Simulation summary

Compound; Symmetry; System; Method; Result
In2AlAsSb2; #44; biaxial ε_∥ = -3%, (001) plane; SevenNet-0 (machine-learned potential); volume 30.9 A^3/atom
Nb5P6; P63/mcm; -; r2SCAN meta-GGA; DOS near E_F (about ±0.4 eV) 0.476 states/eV per atom